Calculated properties

| Crystal | System | Theory | Remark | Passivation reaction energy (negative if exothermic) exchanging atoms with H2 molecules (Fermi level at mid-gap of Si) [eV] |
|---|---|---|---|---|
| O vacancy with added 2 H near the interface of SiO2 on Si(001) (model 3) | z = 0.3 Å into Si, with z = 0 at interface 1 | HSE06 | one site in one model; not checked against measurements | -0.42 |